Computed values

crystal	symmetry	experiment	method	remark	result
Sn (110) [I4$_{1}$/amd]/Hf$_{2}$Si (101) [I4/mcm]	-	-	r²SCAN+rVV10	-	work of separation 2.67 J m⁻²; minimum atom–atom distance between film and substrate 2.71 Å; Φ(Sn) − Φ(Hf$_{2}$Si) 1.04 eV
vertical MoSi$_{2}$N$_{4}$/HfS$_{2}$ heterostructure of monolayers	-	-	HSE06 with r²SCAN's spin-orbit shift	-	theoretical bandgap of HfS$_{2}$ 2.01 eV; theoretical bandgap of MoSi$_{2}$N$_{4}$ 2.40 eV
CdS (110) [F-43m]/Ba$_{4}$Ta$_{2}$O$_{9}$ (0001) [P6$_{3}$/m] interface, fit 2	-	-	r²SCAN+rVV10 with HSE06 band edges	-	E$_{v}$(CdS) - E$_{v}$(Ba$_{4}$Ta$_{2}$O$_{9}$) 0.820 eV; E$_{c}$(CdS) - E$_{c}$(Ba$_{4}$Ta$_{2}$O$_{9}$) -2.67 eV
P63/mmc Ti2AlN(0001) on P63/mmc Ti2GaN(0001)	-	-	r²SCAN+rVV10	-	work of separation 5.40 J m⁻²; minimum atom–atom distance between film and substrate 2.75 Å; Φ(Ti$_{2}$AlN) − Φ(Ti$_{2}$GaN) 0.674 eV
MgAl$_{2}$O$_{4}$ (110) [Fd-3m]/BaTiO$_{3}$ (11-20) [R3m] interface	-	-	r²SCAN+rVV10 with HSE06 band edges	-	E$_{v}$(MgAl$_{2}$O$_{4}$) - E$_{v}$(BaTiO$_{3}$) -0.493 eV; E$_{c}$(MgAl$_{2}$O$_{4}$) - E$_{c}$(BaTiO$_{3}$) 3.11 eV
NaCl (100) [Fm-3m]/InP (100) [F-43m] interface	-	-	r²SCAN+rVV10 with HSE06 band edges	-	E$_{v}$(NaCl) - E$_{v}$(InP) -2.91 eV; E$_{c}$(NaCl) - E$_{c}$(InP) 2.39 eV
ZnSb (100) [Pbca]/Ge (100) [Fd-3m]	-	-	r²SCAN+rVV10	-	work of separation 1.27 J m⁻²; minimum atom–atom distance between film and substrate 2.61 Å; interface dipole barrier 0.0824 eV
Na (110) [Im-3m]/CoGa (110) [Pm-3m], fit 2	-	-	r²SCAN+rVV10	-	work of separation 1.46 J m⁻²; minimum atom–atom distance between film and substrate 2.84 Å; Φ(Na) − Φ(CoGa) -2.01 eV
Ni (111) deposited on SrO (001) (rock salt type)	-	-	r²SCAN+rVV10 with HSE06 band edges	-	n-type Schottky barrier height 2.67 eV
TaV	Pm-3m	-	r²SCAN+rVV10	-	volume per atom 15.9 Å3/atom
Pm-3m BaZrO3(110) on Fd-3m La2Zr2O7(110)	-	-	r²SCAN+rVV10 with HSE06 band edges	-	E$_{v}$(BaZrO$_{3}$) - E$_{v}$(La$_{2}$Zr$_{2}$O$_{7}$) 0.114 eV; E$_{c}$(BaZrO$_{3}$) - E$_{c}$(La$_{2}$Zr$_{2}$O$_{7}$) -0.754 eV
BaCdAsF	P4/nmm	-	DFT-HSE06	-	theoretical electronic band gap 1.65 eV
Si (110) [Fd-3m]/OsAl$_{2}$ (101) [I4/mmm] interface	-	-	r²SCAN+rVV10 with HSE06 band edges	-	E$_{v}$(Si) - E$_{v}$(OsAl$_{2}$) -0.276 eV; E$_{c}$(Si) - E$_{c}$(OsAl$_{2}$) -0.194 eV
Fm-3m Ag(100) on I4/mmm Ca4Bi2O(001)	-	-	r²SCAN+rVV10	this method failed a lab check: work of separation	work of separation 1.06 J m⁻²
InP (110) [F-43m]/InAs (110) [F-43m] interface	-	the interface of InP with InAs: conduction band offset 0.5 eV (InP's edge is the higher)	r²SCAN+rVV10 with HSE06 band edges	-	E$_{v}$(InP) - E$_{v}$(InAs) -0.451 eV; E$_{c}$(InP) - E$_{c}$(InAs) 0.640 eV
BeSe (110) [F-43m]/K$_{2}$Se (110) [Fm-3m], fit 2	-	-	r²SCAN+rVV10	-	work of separation 0.367 J m⁻²; minimum atom–atom distance between film and substrate 2.10 Å; interface dipole barrier 1.50 eV
YMg (100) [Pm-3m]/Ga$_{2}$AsP (100) [P-4m2] [zincblende (110)] interface, fit 3	-	-	r²SCAN+rVV10 with HSE06 band edges	this method failed a lab check: a barrier's change between two metals on one substrate	n-type Schottky barrier height 1.03 eV; p-type Schottky barrier height 0.729 eV
Nb$_{2}$Se (001) [C2/m]/MgGeAs$_{2}$ (110) [I-42d]	-	-	r²SCAN+rVV10	this method failed a lab check: work of separation	work of separation 1.05 J m⁻²
Co (110) [Fm-3m]/CaMoO$_{4}$ (112) [I4$_{1}$/a]	-	-	r²SCAN+rVV10	this method failed a lab check: work of separation	work of separation 1.27 J m⁻²
P-3m1 La2O2S(01-11) on P4/nmm LaSF(001)	-	-	r²SCAN+rVV10	-	work of separation 1.09 J m⁻²; minimum atom–atom distance between film and substrate 2.39 Å; interface dipole barrier -1.64 eV
NaBiO$_{3}$ (0001) [R-3]/Ge (100) [Fd-3m]	-	-	r²SCAN+rVV10	-	work of separation 2.63 J m⁻²; minimum atom–atom distance between film and substrate 1.76 Å; interface dipole barrier -0.994 eV
LuPd (110) [Pm-3m]/TlBr (110) [Pm-3m]	-	-	r²SCAN+rVV10	this method failed a lab check: work of separation	work of separation 1.03 J m⁻²
Li (111) [Im-3m]/SiC$_{2}$N$_{4}$ (111) [Pn-3m]	-	-	r²SCAN+rVV10	-	minimum atom–atom distance between film and substrate 1.98 Å
Cd (0001) deposited on ZrSiO$_{4}$ (101) (zircon type)	-	-	r²SCAN+rVV10 with HSE06 band edges	-	n-type Schottky barrier height 2.54 eV
YB$_{12}$ (110) [Fm-3m]/YF$_{3}$ (010) [Pnma]	-	-	r²SCAN+rVV10	this method failed a lab check: work of separation	work of separation 0.413 J m⁻²
Zn$_{3}$Ni$_{2}$Ti$_{3}$	P-62m	-	DFT-r2SCAN	-	crystal density 6.65 g/cm^3; energy relative to competing phases 48 meV per atom; cohesive energy (E$_{coh}$) 3.78 eV/atom; DOS(E$_{F}$) 0.72 per eV per atom
Pt$_{2}$Si (101) [I4/mmm]/GeF$_{2}$ (101) [P2$_{1}$2$_{1}$2$_{1}$]	-	-	r²SCAN+rVV10	this method failed a lab check: work of separation	work of separation 0.808 J m⁻²
Pm-3m FeNi3(110) on P-3m1 HfTe2(0001)	-	-	r²SCAN+rVV10	-	work of separation 1.50 J m⁻²; minimum atom–atom distance between film and substrate 2.52 Å; Φ(FeNi$_{3}$) − Φ(HfTe$_{2}$) -0.404 eV
WC (10-10) [P-6m2]/PbTiO$_{3}$ (100) [Pm-3m]	-	-	r²SCAN+rVV10	this method failed a lab check: work of separation	work of separation 1.24 J m⁻²
Mo (100) [Im-3m]/ZrO$_{2}$ (001) [P4$_{2}$/nmc] interface, fit 2	-	-	r²SCAN+rVV10 with HSE06 band edges	this method failed a lab check: a barrier's change between two metals on one substrate	n-type Schottky barrier height 1.24 eV; p-type Schottky barrier height 4.45 eV
Mg (10-11) [P6$_{3}$/mmc]/LaCuO$_{2}$ (01-12) [R-3m]	-	-	r²SCAN+rVV10	this method failed a lab check: work of separation	work of separation 0.972 J m⁻²
RbCl (110) [Fm-3m]/ZrSe$_{3}$ (001) [P2$_{1}$/m] interface	-	-	r²SCAN+rVV10 with HSE06 band edges	-	E$_{v}$(RbCl) - E$_{v}$(ZrSe$_{3}$) -1.41 eV; E$_{c}$(RbCl) - E$_{c}$(ZrSe$_{3}$) 3.94 eV